Simulation summary

| crystal | space group | case | theory | result |
|---|---|---|---|---|
| InGa2Al2P5 | Imm2 | -3.6% biaxial (010) strain at constant perpendicular cell length | HSE06 | calculated E_gap 1.75 eV |
| Al4P2AsSb | Pmm2 | ε = +1.5% along [100], all other strain components zero | PBE | average nearest-neighbour interatomic distance 2.464 Å; shortest Al–X distance (X in the first shell) 2.431 Å; longest Al–X distance (X = first-shell neighbor) 2.647 Å |